DFT results

According to GGA-PBEsol, a N_O center (next to 2 Ca and 2 Sn) in Ca3Sn2O7 (#36) (substitution level 1/14) has a substitutional energy of 5.07 eV.

According to r²SCAN, a (010) slab of Fe3Pt2Ni (#12) (film 7.9 angstroms in thickness) has a surface energy γ of 2.14 J m-2.

According to HSE, a two-dimensional structure of SnSSe has a VBM depth below vacuum of 6.89 eV.

At the DFT-LDA level, a (11-20) slab of LaIrAl2 (#160) (film 4.4 angstroms in thickness) (remark: doubtful: it includes the strain energy of another functional's geometry) shows a surface energy γ of 1.43 J m-2.

According to N12, a (110) slab of Pb6S5 (#12) (film 17.6 angstroms in thickness) has an average DOS within approximately ±0.2 eV of the Fermi level of 0.275 states/eV per atom.

According to r²SCAN, a (100) slab of BaNb2O6 (#55) (film 12.1 angstroms in thickness) has an electron affinity χ of 3.42 eV.

At the r²SCAN level, Ga2Al3BSb5As (#8) shows a cell volume per atom of 26.2 Å³/atom.

According to SevenNet-0+D3(BJ) (machine-learned potential), MgBe2P2 (P-3m1) has an enthalpy of formation of -0.51 eV atom⁻¹.

According to WC, a (100) slab of InAlPAs (#31) (film 8.2 angstroms in thickness) has a VBM depth below vacuum of 5.41 eV.

At the HSE level, a (100) slab of ZnTe (#136) (film 18.5 angstroms in thickness) shows an electron affinity χ of 3.38 eV. As measured, ZnTe (zincblende, F-43m) has an electron affinity of 3.53 eV (300 K).

According to GGA-PBEsol, BaCu2O2 (#141) has a 50th-percentile optical transition energy of 4.478 eV.

According to HSE, a (001) slab of RbSrCl3 (#62) (film 7.6 angstroms in thickness) has a computed E_gap of 5.81 eV.

According to r²SCAN, Th4CuAg3As4O4 (#121) has a calculated density of 9.723 g/cm3, a nearest-neighbor distance averaged over all atoms of 2.528 Å, an a-axis lattice constant of 5.677 Å, a c lattice constant of 17.80 Å, a mean interatomic distance between copper and its 4 nearest neighbouring atoms of 2.626 Å and a mean interatomic distance between silver and its 4 nearest neighbouring atoms of 2.693 Å.

According to DFT-LDA, CuI2Br (#11) has a compression modulus of 28 GPa.

According to PET-OMat-S (machine-learned potential), a neutral Sr vacancy (14-fold site) in Sr3Mg4Au4 (Immm) (33-atom cell, from the pure elements) has an E_form of 2.44 eV.

At the HSE level, a P_Te center in CaGeTe2 (#166) (substitution level 1/14) shows a computed largest gap near E_F of 2.021 eV and a computed occupied-unoccupied gap of 0.000 eV.

At the HSE12s level, the (001) surface of TiTaO4 (P21/c) (10.1 Å film) shows a VBM depth below vacuum of 6.00 eV.

According to GGA-PBEsol, a slab model of the (10-10) surface of TaW6 (approximately 10 Å thick, {541} in cubic notation, with niobium replacing the outermost tungsten) has a nearest-neighbor distance averaged over all atoms of 2.667 Å, an out-of-plane distance between the outermost atoms of 9.526 Å and a nearest-neighbor distance between a substituted site and the rest of the film of 2.586 Å.

According to r²SCAN, a neutral Sb_Ga center (site 5 of 5) in InGa5AsSb5 (#156) (relative to the pure elements, supercell of 36 atoms) has an E_form of 2.04 eV.

At the r²SCAN+D3(BJ) level, HfNbTe4 (#164) shows an a-axis lattice constant of 3.825 Å and a c lattice constant of 13.59 Å.

According to TASK, a (100) slab of YAgS2 (#5) (film 6.6 angstroms in thickness) has an electron affinity χ of 2.62 eV.

At the MACE-MPA-0 (machine-learned potential) level, I substituting for Te (site 6 of 7) in Zr3TiSeTe7 (P3m1) (1 in 21) (remark: doubtful: it includes the strain energy of another functional's geometry) shows a substitutional energy of -0.41 eV.

According to r²SCAN, Rh3AlPt23 (#44) has an average DOS within approximately ±0.4 eV of the Fermi level of 1.324 states/eV per atom.

At the r²SCAN level, a Sn_Ga center (site 2 of 2) in MnGa2S2Se2 (#1) (substitution level 1/10) shows a net spin magnetisation per cell of 24 μ_B and a largest on-site spin moment of 4.380 μ_B.